Calculated properties

amorphous oxide of Ga and Zn in the atomic ratio 2:1, 13 O atoms (those within 4 Å of the defect) at interstitial H (charge -1; as H on metal; nearest metals Ga at 1.6 Å, Ga at 2.7 Å, Zn at 2.8 Å, Zn at 3.0 Å and Ga at 3.0 Å)
functional: r2SCAN meta-GGA
remark: not checked against measurements; a learned potential made the glass; usually not the lowest form at this charge; includes a lasting rearrangement of the glass; without the cell's charged background, about 0.2 eV higher per unit of positive charge
mean initial-state O 1s binding-energy shift (relative to the same atoms without the defect): -0.12 eV

rock-salt CaO with 2 Zn for Ca in 16 formula units, one quasi-random cell, stress-free, space group Fmm2, pseudocubic axes a ≤ b ≤ c
functional: DFT (PBEsol)
remark: not checked against measurements; functionals disagree on whether it's polar; the cell is polar, so this may be a frozen ferroelectric's response; includes local shifts around the defects
ionic polarization from formal charges: 3.3 μC/cm²

MoOCl4* dissociation to MoCl4* + O* on Al/Mo(110) with 14.3 Al atoms/nm², 1.12 nm² surface supercell
functional: harmonic transition-state theory on r2SCAN+rVV10//rev-vdW-DF2
remark: the same calculation in rev-vdW-DF2 missed its lab check on clean surfaces' barriers; the saddle has no imaginary mode on a rigid slab; may be too fast, as any rise to the separated fragments isn't counted
log10 of the reaction probability per collision from the gas (300 °C): 0.0

amorphous In-Ga-Zn-O (In:Ga:Zn = 2:3:1), In atom (with a share of the trapped electrons; neighbours O at 2.12, 2.22, 2.30 and 2.40 Å; nearest metal Ga at 2.75 Å; 1.8 Å from the defect) at an O vacancy (charge 0; the missing O was bonded to 1 In, 1 Ga and 1 Zn; nearest metals In at 1.8 Å, Ga at 2.0 Å, Zn at 2.2 Å, In at 3.3 Å and In at 3.5 Å)
functional: r2SCAN meta-GGA
remark: such values missed their lab check, which had only other elements; a learned potential made the glass; includes a lasting rearrangement of the glass
quadrupole coupling C_Q of ¹¹⁵In: -342 MHz
field-gradient asymmetry η: 0.35